Calculated properties

TiPb2TaO6 [Pmm2] | PET-OMat-S (machine-learned potential) (remark: without LO-TO splitting) | ω_max(Γ) 604 cm-1
YSn2Pb [P4/mmm] | PET-OMat-S (machine-learned potential) (remark: without LO-TO splitting) | ω_max(Γ) 132 cm-1
CoGePt₅Si₅ [#6] | AM05 | theoretical Eg 0.0 eV
ScInN2 [C2/m] | PBE (remark: doubtful: it includes the strain energy of another functional's geometry) | E_f -0.7 eV atom⁻¹
RuNi [R-3m] | revTPSS | average DOS within approximately ±0.2 eV of the Fermi level 1.321 states/eV per atom | mean carrier speed at the Fermi energy 3.687 10⁵ m/s
L12 Cu₃Pd, started as P4/mmm (form 2) | PBEsol (remark: doubtful: it includes the strain energy of another functional's geometry) | E_f -0.1 eV atom⁻¹
HfO₆PbSr₂ [#38] | LDA | average electron effective mass 0.26 m0
CaO₆Sc₂Zr [#155] | SevenNet-l3i5 (machine-learned potential) (remark: without LO-TO splitting) | ω_max(Γ) 685 cm-1